W2Mo13 (010) (P-1) (12.8 Å thick) was studied in EAM (force field) (remark: doubtful: a label or description may not fit the structure that was computed), where its surface energy σ equals 2.53 J m-2.
Within HSE06 hybrid DFT, the (11-20) surface of CdZn4S2Te3 (R3m) (8.3 Å film) is found to have a surface energy σ of 0.24 J m-2.
Within SG4, B3NPAs (010) (Cm) (8.9 Å thick) (remark: doubtful: it includes the strain energy of another functional's geometry) is found to have a surface energy σ of -0.12 J m-2.
MgAgSn (110) (F-43m) (4.6 Å thick) was studied in DFT-LDA (remark: doubtful: it includes the strain energy of another functional's geometry), where its surface energy σ equals 0.89 J m-2.
Within GGA-PBEsol, Ru3Ir2Co (10-10) (P-3m1) (4.6 Å thick) is found to have a surface energy σ of 3.17 J m-2.
Within HISS, pyrite palladium pernitride (001) (Pa-3) (9.7 Å thick) (remark: doubtful: it includes the strain energy of another functional's geometry) is found to have a surface energy σ of -2.87 J m-2.
Sc4Au2AgGa (11-20) (R-3m) (7.1 Å thick) was studied in vdW-DF2 (remark: doubtful: it includes the strain energy of another functional's geometry), where its surface energy σ equals 0.89 J m-2.
lithium orthotantalate (010) (C2/m) (6.1 Å thick) was studied in HSE06 hybrid DFT, where its surface energy σ equals 1.12 J m-2.
Within GGA-PBEsol, cobalt phosphoselenide (010) (Pca21) (11.1 Å thick) is found to have a surface energy σ of 0.97 J m-2.
BaCu2Si (100) (Pmmn) (12.5 Å thick) was studied in HSEsol+SOC (remark: doubtful: it includes the strain energy of another functional's geometry), where its surface energy σ equals 0.93 J m-2.
Sc2MoSi2 (100) (P4/mbm) (10.0 Å thick) was studied in SevenNet-0 (machine-learned potential), where its surface energy σ equals 1.92 J m-2.
Within MACE-MPA-0 (machine-learned potential), Fe2CoNi4 (110) (I4/mmm) (3.5 Å thick) is found to have a surface energy σ of 2.18 J m-2.